Crystal  Space group  System  Method  Remark  γ_surf [J m-2]
orthorhombic ZrTaOs  Imma  (101)-oriented surface  r2SCAN  -  2.72
tetragonal Tb4SnSe3  I4/mmm  (001)-oriented surface  r2SCAN+rVV10  -  0.80
ScNi  Pm-3m  (111) surface, no spin  PBEsol  -  1.71
cubic W31Ag  Fm-3m  (211)-oriented surface  r2SCAN  -  3.62
CaB12  Fm-3m  (311) surface  r2SCAN+rVV10  -  2.64
orthorhombic Cu2CdSnTe2S2  Fmm2  (012)-oriented surface  r2SCAN+rVV10  -  0.46
tetragonal FeAl5  I4/mcm  (100)-oriented surface  r2SCAN  -  1.46
Ca2TiO4  I4/mmm  (110) surface  r2SCAN+rVV10  -  1.12
CoCd12As23  P1  (100) surface  r2SCAN+rVV10  may be polar  0.61
orthorhombic TaNb2Pd  Cmmm  (001)-oriented surface  r2SCAN  -  1.85
tetragonal Cu2As  P4/nmm  (201)-oriented surface  r2SCAN  -  0.66
Sc7Ir2S2  Imm2  (011) surface  r2SCAN  -  0.96